Simulation summary

(010)-oriented monoclinic Ni2AuAg surface (C2/m), 5.5 Å thin film; LDA; density of states within about 0.2 eV of the Fermi level: 1.522 states/eV per atom; spin polarisation near the Fermi level: -71.04 %; largest spin moment on one atom: 0.606 μB
Ge5Si7 (Cm), neutral Si vacancy (site 5 of 7), 36-atom cell; PBE (remark: doubtful); net spin moment of the cell: 0.333 μB; largest spin moment on one atom: 0.203 μB
NiSi, (001)-oriented slab, approximately 8 Å thick, with Pt on the outermost Ni sites; PBEsol; density of states within about 0.2 eV of the Fermi level: 0.369 states/eV per atom
rhombohedral Sn2CGe (R3m), In_Sn (3-fold site), on 1 of 14 sublattice sites; PBEsol; density of states within about 0.4 eV of the Fermi level: 0.179 states/eV per atom
WMoSe4 (P-6m2), neutral Mo vacancy, 24-atom cell, from the pure elements; SevenNet-l3i5+D3(BJ) (machine-learned potential); defect formation energy: 3.7 eV
(001)-oriented NaCl-type SnSe surface, 9.1 Å thin film; r2SCAN (remark: doubtful: it includes the strain energy of another functional's geometry); surface energy: 0.3 J/m2
rhombohedral InCu3O2 (R-3m); SevenNet-0 (machine-learned potential) (remark: doubtful: it relaxed to a cell whose proportions differ from the given one's by over 8%; without LO-TO splitting); top optical phonon: 571 cm-1
Co (Fm-3m), (110) surface, 7.5 Å film; LDA; net moment: 1.7 μB/atom
(11-20)-oriented rhombohedral SrHfCO surface (R3m), 6.9 Å thin film; PW91; calculated smallest direct gap: 0.895 eV
(100)-oriented tetragonal YOCl surface, 9.8 Å thin film; PBE0@PBE; electron affinity: 1.0 eV
orthorhombic HfTi7N4 (Amm2), C_N (site 1 of 3), on 1 of 8 sublattice sites; PET-OMat-S (machine-learned potential); substitution energy: 1.9 eV
(110)-oriented half-Heusler ScPdSb surface, 11.1 Å thin film; r2SCAN; ionization energy: 3.9 eV
trigonal SiC (P3m1), B_C (site 1 of 5), on 1 of 20 sublattice sites; PBE; lattice constant a: 3.106 Å; lattice constant c: 12.77 Å; mean distance from the doped site to its 4 nearest neighbours: 1.959 Å; change in volume per atom: 1.086 %
GeSi2C2Sn (I-4m2), Bi substituting for Sn, 1 in 5; MACE-MPA-0 (machine-learned potential) (remark: doubtful: it relaxed to a cell whose proportions differ from the given one's by over 8%); substitution energy: 1.6 eV
rhombohedral BAlAsBi (R3m); MS2; calculated smallest direct gap: 0.530 eV
trigonal ReMo2O9 (P-3m1); PBEsol; density of states within about 0.4 eV of the Fermi level: 0.136 states/eV per atom